PBE run on Ti3NiPd2Ge3 (space group Amm2) finished: crystallographic density Dx = 7.657 g/cm3, ⟨dNN⟩ = 2.503 Å, unit-cell edge length a = 3.741 Å, cell parameter along the b axis = 11.40 Å, cell parameter along the c axis = 6.435 Å, ⟨d⟩ from the Ni site to its 4 NNs = 2.393 Å
PBEsol run on Sn2Zr2CGe3 (space group R3m) finished: DOS within ~0.2 eV of EF = 0.425 states/eV per atom